Calculated properties

Pt atom occupying an Ta site in amorphous Ta36Si14N50, site-averaged by RPBE on r²SCAN geometries (remark: not checked against measurements; a learned potential made the glass; the glass settled further at some sites; only 1 site gave a value) → substitution energy (against bulk Pt and bulk Ta) 1.34 eV
the gas-phase ion-pair formation e⁻ + 1-C4H8 → C2H5⁺ + C2H3⁻ + e⁻, parent molecule: 1-butene by CCSD(T)//ωB97X-D3(BJ) (remark: not checked against measurements) → thermochemical threshold energy at 0 K 11.64 eV
Co self-adatom on Co(0001) with 25 at.% Zr in the outermost layer by transition-state theory on r²SCAN+rVV10 with RPBE's prefactor (remark: not checked against measurements; the added element's arrangement is assumed; the prefactor is assumed, and may be tenfold off) → rate per path of exchange with a surface atom (25 °C) 5e-13 s⁻¹, rate per path of exchange with a surface atom (100 °C) 5.8e-08 s⁻¹, rate per path of exchange with a surface atom (250 °C) 0.035 s⁻¹, rate per path of exchange with a surface atom (400 °C) 55 s⁻¹
Al5Mo (R-3c), Al on Mo's site paired with one Mo vacancy by r²SCAN + transition-state theory with r²SCAN vibrations (remark: this method missed its lab check on diffusion in compounds; uses lower magnetic states in which it wasn't relaxed) → log10 of the defect's own diffusion coefficient in cm²/s at 300 °C (in the basal plane) -35.3
a-Al2O3 (7.2 OH/nm²), reaction C5H15N2Si* + H* → CH4 + C4H12N2Si* at a full inhibitor layer of tris(dimethylamino)(methyl)silane (bound by SiMe(NMe2)3 + H* → SiC5H15N2* + C2H7N; 1.8 per nm²), supercell area of 1.11 nm² by transition-state theory on optB88-vdW//r²SCAN+rVV10 (remark: r2SCAN+rVV10 missed its lab check on layers' densities and losses; one patch of a glass that a learned potential made; the slab has a lower form; with estimated vibrations) → log10 of the net rate per site in s⁻¹, ignoring competing reactions (150 °C) -4.2, log10 of the net rate per site in s⁻¹, ignoring competing reactions (250 °C) -0.7, log10 of the net rate per site in s⁻¹, ignoring competing reactions (350 °C) 1.6, log10 of the net rate per site in s⁻¹, ignoring competing reactions (450 °C) 3.4
AlMe2Cl adsorbed on bare Si(111), with adatoms and rest atoms (2×2), coverage 0.65 per nm², intact by r²SCAN+rVV10 (remark: partly dissociated, with a bond stretched by over 18%; at best metastable, as a reacted form is lower in r2SCAN+rVV10) → deformation energy of the surface 0.35 eV, deformation energy of the adsorbate 1.69 eV, interaction energy of the deformed adsorbate and surface -3.57 eV, nonlocal dispersion term of the adsorption energy -0.29 eV
O_i in a-In-Ga-Zn-O (In:Ga:Zn = 10:1:1), where at net charge 0 the defect is a peroxide dumbbell, its two O ends bound to In at 2.18/2.26 Å and 2.16/2.22 Å respectively by DD-PBE0 (remark: a learned potential made the glass; not checked against measurements, and a related check on crystals missed; a single hole may be bound too weakly; one site in one model) → transition level below conduction band (0/-1) 0.48 eV, transition level below conduction band (-1/-2) 1.12 eV, transition level above valence band (0/-1) 2.29 eV, transition level above valence band (-1/-2) 1.65 eV
gaseous TiCl3⁺, singlet, cation of: titanium trichloride by ωB97X-D3(BJ) → Ti-Cl distance (center to ligand) 2.095 Å, smallest Cl-Ti-Cl angle 112 degrees, largest Cl-Ti-Cl angle 113 degrees
HfF4 (100) surface, reaction Hf* + 4 F* + SiI4(g) → Hf vacancy + HfF3I(g) + SiFI3(g) at a top Hf atom (originally bonded to 6 F), cell area 1.52 nm² by ωB97M-V//r²SCAN+rVV10 (remark: r2SCAN+rVV10 missed its lab check on which materials etch) → overall reaction energy per atom removed 3.43 eV
Lu5Pt3 (P63/mcm), r2SCAN structure by r²SCAN+SOC + Boltzmann transport with a constant mean free path (remark: the same calculation in r2SCAN missed its lab check; a component's sign depends on the scattering that is assumed) → ordinary weak-field Hall coefficient at 295 K (negative if electron-like) (field along a) 1.23 ×10⁻¹⁰ m³/C, ordinary weak-field Hall coefficient at 295 K (negative if electron-like) (field along c) -4.43 ×10⁻¹⁰ m³/C, ordinary weak-field Hall coefficient at 295 K (negative if electron-like) (averaged over directions) -0.657 ×10⁻¹⁰ m³/C
barium-doped HfO2 in the polar Pca2_1 phase, Ba on 3.12% of cation sites with compensating V_O on 1.56% of O sites, (111) film, 0% biaxial strain, one Hf31BaO63 SQS by r²SCAN+rVV10 → effective coordination number of Ba 6.9, mean bond length of Ba 2.589 Å, effective coordination number of Hf 6.7, mean bond length of Hf 2.128 Å, effective coordination number of O 3.3, mean bond length of O 2.128 Å
amorphous indium gallium zinc oxide with an atomic ratio of In:Ga:Zn = 3:2:1, Ga atom (neighbours O at 1.85, 1.88, 1.90 and 2.01 Å; H at 1.84 Å; nearest metal In at 3.05 Å; 1.84 Å from the defect) at interstitial H (charge 0; as H on metal; nearest metals Ga at 1.8 Å, In at 2.0 Å, Zn at 2.4 Å, In at 2.5 Å and Ga at 2.8 Å) by HSE06 on r²SCAN geometries (remark: a learned potential made the glass; the structure isn't a minimum in HSE06; this method's Ga and In couplings were 30 to 70% too small in two measured radicals; the isotropic part lacks core polarization; this form is never the stable one in HSE06) → isotropic ⁶⁹Ga hyperfine coupling -118 MHz, principal ⁶⁹Ga hyperfine value (smallest in size) -110 MHz, principal ⁶⁹Ga hyperfine value (middle in size) -120 MHz, principal ⁶⁹Ga hyperfine value (largest in size) -123 MHz